When CaY5P2S4 in P-3m1, no. 164 is calculated with r²SCAN, the mass per unit volume is 4.24 g/cc, the signed distance to the hull of all other phases (positive above) is 6 meV per atom, the atomization energy per atom is 5.65 eV per atom and the density of states at the Fermi energy is 0.31 per eV per atom. When Ti7Ge2N10 in P-3m1, no. 164 (compare: mixture) is calculated with PBEsol, the PBEsol equilibrium volume is 10.08 Å3/atom and the energy of formation ΔE_f (GGA-PBEsol) is -1.431 eV per atom. We ran r²SCAN on a (01-12)-oriented surface of Pd3S2 in R32, no. 155 and found that its specific surface energy is 0.70 J/m^2. When K2NaFeF6 in Fm-3m, no. 225 is calculated with r²SCAN, the mass per unit volume is 3.16 g/cc, the signed distance to the hull of all other phases (positive above) is -35 meV per atom and the atomization energy per atom is 4.23 eV per atom. When BiInS2 in P63/mmc, no. 194 is calculated with r2SCAN+rVV10, the magnetization M is 0.00 μB per atom. When Si5As2 in Cmcm, no. 63 is calculated with a learned potential, Reuss's bound at 300 K, on a structure that the potential relaxed and DFT didn't, the bulk modulus in the Reuss approximation at 300 K computed with a machine-learned force field is 54.2 GPa. When CsGa3Sb4 in C222 is calculated with r2SCAN+rVV10, the magnetization M is 0.00 μB per atom. We ran r²SCAN on YSi3O in P-3m1, no. 164 and found that its mass per unit volume is 3.42 g/cc, its signed distance to the hull of all other phases (positive above) is 12 meV per atom and its atomization energy per atom is 5.60 eV per atom. When Dy2ScAlTeSe5 in Cm is calculated with r2SCAN+D4, the E_form is -1.71 eV per atom. When a (013)-oriented surface of Li3BO in Immm, no. 71 is calculated with r²SCAN, the electron work function is 1.31 eV. We ran r2SCAN+rVV10, without spin-orbit coupling, at 300 K on YWB4 in Pbam and found that its DOS effective mass of electrons m_de is 1.62 m_e and its hole density-of-states effective mass is 1.17 m_e. We ran r²SCAN on a (001)-oriented surface of ZrNbAl6 in P4/mmm, no. 123 and found that its specific surface energy is 2.03 J/m^2.